{"formula": "V4SnS8", "sg": "F-43m", "xc": "r²SCAN+U and PBEsol+U", "electronic part of the relative permittivity (εel)": 11.2, "ionic dielectric constant": 2.16, "refractive index (RI)": 3.35, "optical anisotropy Δn": 0.082, "sub-gap reflectivity R": 0.292, "electronic polarisability [Å³ per formula unit]": 47.3}
{"formula": "SrGeTeO6", "sg": "P312", "xc": "DFT-HSE06", "electronic part of the relative permittivity (εel)": 3.12, "refractive index (RI)": 1.77, "optical anisotropy Δn": 0.149, "sub-gap reflectivity R": 0.077, "electronic polarisability [Å³ per formula unit]": 12.0}
{"formula": "SrCaCuF6", "sg": "P-31c", "xc": "r²SCAN and HSE06", "electronic part of the relative permittivity (εel)": 2.06, "ionic dielectric constant": 5.93, "refractive index (RI)": 1.44, "optical anisotropy Δn": 0.025, "sub-gap reflectivity R": 0.032, "electronic polarisability [Å³ per formula unit]": 8.67}
{"formula": "YSiS3", "sg": "P2_1/c", "xc": "DFT-HSE06", "electronic part of the relative permittivity (εel)": 5.97, "refractive index (RI)": 2.44, "optical anisotropy Δn": 0.028, "sub-gap reflectivity R": 0.176, "electronic polarisability [Å³ per formula unit]": 15.9}
{"formula": "GaZn3AgS5", "sg": "P1", "xc": "DFT-r2SCAN", "electronic part of the relative permittivity (εel)": 5.70, "ionic dielectric constant": 2.96, "refractive index (RI)": 2.39, "optical anisotropy Δn": 0.028, "sub-gap reflectivity R": 0.168, "electronic polarisability [Å³ per formula unit]": 29.7}
{"formula": "ScSbSe3", "sg": "P21/m", "xc": "DFT-HSE06", "electronic part of the relative permittivity (εel)": 8.94, "refractive index (RI)": 2.99, "optical anisotropy Δn": 0.678, "sub-gap reflectivity R": 0.249, "electronic polarisability [Å³ per formula unit]": 22.8}
{"formula": "BaLa2NiO5", "sg": "Immm", "xc": "r²SCAN+U and HSE06", "remark": "has imaginary modes", "electronic part of the relative permittivity (εel)": 4.27, "refractive index (RI)": 2.07, "optical anisotropy Δn": 0.050, "sub-gap reflectivity R": 0.121, "electronic polarisability [Å³ per formula unit]": 17.3, "maximum polar LO phonon wavenumber [cm⁻¹]": 681}
{"formula": "ZnLa3O6", "sg": "Cmc2_1", "xc": "DFT-HSE06", "electronic part of the relative permittivity (εel)": 6.35, "refractive index (RI)": 2.52, "optical anisotropy Δn": 0.738, "sub-gap reflectivity R": 0.187, "electronic polarisability [Å³ per formula unit]": 24.4}
{"formula": "NaAl(CO3)(OH)2", "sg": "Imma", "measured": "refractive index 1.53 (dawsonite)", "xc": "DFT-r2SCAN", "electronic part of the relative permittivity (εel)": 2.35, "ionic dielectric constant": 3.20, "refractive index (RI)": 1.53, "optical anisotropy Δn": 0.124, "sub-gap reflectivity R": 0.044, "electronic polarisability [Å³ per formula unit]": 7.22}
{"formula": "FeSeS", "sg": "Pmn21", "xc": "DFT-HSE06", "electronic part of the relative permittivity (εel)": 11.4, "refractive index (RI)": 3.37, "optical anisotropy Δn": 0.461, "sub-gap reflectivity R": 0.294, "electronic polarisability [Å³ per formula unit]": 8.31}
{"formula": "silica", "sg": "Cm", "measured": "SiO2 (quartz (amethyst), P3121): size of the birefringence 0.009 (single crystal); SiO2 (quartz, P3121): refractive index 1.544 (at 589 nm, birefringent); SiO2 (α-quartz, P3121): electronic permittivity 2.4", "xc": "DFT-r2SCAN", "electronic part of the relative permittivity (εel)": 1.87, "ionic dielectric constant": 1.25, "refractive index (RI)": 1.37, "optical anisotropy Δn": 0.020, "sub-gap reflectivity R": 0.024, "electronic polarisability [Å³ per formula unit]": 3.03}
{"formula": "zircon-type gadolinium vanadate", "xc": "DFT-HSE06", "electronic part of the relative permittivity (εel)": 3.83, "refractive index (RI)": 1.96, "optical anisotropy Δn": 0.183, "sub-gap reflectivity R": 0.105, "electronic polarisability [Å³ per formula unit]": 9.56}
{"formula": "C12H6KN4O2S", "sg": "P21/m", "xc": "DFT-HSE06", "electronic part of the relative permittivity (εel)": 3.11, "refractive index (RI)": 1.76, "optical anisotropy Δn": 0.397, "sub-gap reflectivity R": 0.076, "electronic polarisability [Å³ per formula unit]": 28.0}
{"formula": "GaCo2Ta2Sb", "sg": "I-42d", "xc": "DFT-r2SCAN", "electronic part of the relative permittivity (εel)": 19.2, "ionic dielectric constant": 9.86, "refractive index (RI)": 4.38, "optical anisotropy Δn": 0.004, "sub-gap reflectivity R": 0.395, "electronic polarisability [Å³ per formula unit]": 20.0}
{"formula": "cubic SrSnO3", "sg": "Pm-3m", "xc": "DFT-HSE06", "electronic part of the relative permittivity (εel)": 3.71, "refractive index (RI)": 1.93, "optical anisotropy Δn": 0.000, "sub-gap reflectivity R": 0.100, "electronic polarisability [Å³ per formula unit]": 7.59}
{"formula": "Magnéli phase Ti7O13", "xc": "r²SCAN+U and HSE06", "electronic part of the relative permittivity (εel)": 6.43, "ionic dielectric constant": 35.3, "refractive index (RI)": 2.54, "optical anisotropy Δn": 0.508, "sub-gap reflectivity R": 0.189, "electronic polarisability [Å³ per formula unit]": 32.8}